Calculated properties

compound & case & method & remark & shortest bond from adsorbate S to surface Si [Å] & shortest bond from adsorbate S to surface O [Å] \\
\hline
S adatom on amorphous SiO$_{2}$ with 4.1 OH/nm² & 0.69/nm² coverage & r2SCAN+rVV10 & one small patch, and a learned potential made the glass; the surface is metastable, as it has a lower form; a bond of the surface opens & 2.15 & 1.69 \\